Calculated properties

When the solution-phase reaction HF + SiF3(SiF3) → SiHF3 + SiF4 (solvent: water) (in pure water, 1 M undissociated molecules, continuum solvation only) is calculated with ωB97M-V/SMD//B3LYP-D4 (remark: checked against only a few measurements; the continuum hydrates HF too weakly), the free energy of reaction ΔG_r (T = 25 °C) is -167.1 kJ mol⁻¹ and the electronic reaction energy ΔE is -159.5 kJ mol⁻¹.
We ran binary-encounter-Bethe (BEB) theory on G0W0 levels//ωB97X-D3(BJ) on gaseous SFCl (name: chlorofluorosulfur) (remark: not checked against measurements) and found that its electron energy at the ionization cross section maximum is 78 eV.
When C on As's site next to Ga on As's site in zinc-blende GaAs (F-43m) (charge -1, Cs symmetry, local vibrational mode: the 3rd highest of 3) is calculated with r²SCAN (remark: the structure may be metastable in r2SCAN; a nearby empty level may soften the modes too much; may depend on the cell's size and k-points), the ¹²C→¹³C isotope shift of the harmonic frequency for the defect's C atom is -20.5 cm^-1.
When Cr on B's site in BN (F-43m) (charge -1, spin 2, about Cs symmetry, nucleus: B with 4 N at 1.49 to 1.59 Å, 2.6 Å from the atom with the most spin, mean of 4 alike) is calculated with PBEsol on HSE06 geometries, the ¹¹B Fermi contact term A_iso is 2.90 MHz, the axial part b of the boron-11 hyperfine tensor (where A∥ = a + 2b) is 1.16 MHz, the e²qQ/h for ¹¹B is -0.53 MHz and the ∫(ρ↑ − ρ↓) dV over the atom's Voronoi cell is 0.030 electrons.
When Hf(NMe2)4 adsorbed on β-Si3N4(0001) with 6.0 Si-H and 6.0 NH per nm² (0.67 intact molecules per nm²) is calculated with RPBE-D3//r2SCAN+rVV10 (remark: not checked against measurements), the adsorption energy, negative when adsorption is favourable is -0.85 eV.
When the reaction SiH2Cl2* → SiH2Cl* + Cl* on Si-terminated Mo3Si(110) precovered with 3.0 CO per nm² (1.35 nm² cell) is calculated with harmonic transition-state theory on rev-vdW-DF2 (remark: this method missed its lab check on clean surfaces' barriers; an adsorbed state may be short-lived; it may split as it lands), the lg(k_fwd/s⁻¹) at 200 °C is 9.2, the lg(k_fwd/s⁻¹) at 300 °C is 9.8 and the lg(k_fwd/s⁻¹) at 400 °C is 10.2.
We ran r2SCAN+rVV10 with HSE06 band edges on the Ag_i defect in alpha-As2Te3 (under the most favourable growth conditions for the dopant, Δμ_Ag = -0.12 eV relative to the elemental phase) (remark: a lower state may be missing; not converged with the cell's size; not checked against measurements) and found that its ΔE_f(q = +3) with the Fermi energy at the VBM is 0.40 eV.
When molybdenum as a solute on the (110) face of W (Im-3m, #229) (unreconstructed vicinal (5 4 -1) surface, steps along [1-11], terrace width 11.6 Å, one Mo per 8.2 Å of step length, Mo substituting for a step-edge W atom) is calculated with PBEsol, the local magnetic moment on Mo is 0.0 Bohr magnetons.